Within DFT (PBEsol), Ni-site Au (AuNi) in perovskite KNiF3 (Pm-3m, #221) (site fraction 1/6) is found to have a computed occupied-unoccupied gap of 0.048 eV.
Within DFT-LDA, SnPbSe2 (P4/mmm, #123) is found to have a computed occupied-unoccupied gap of 0.037 eV.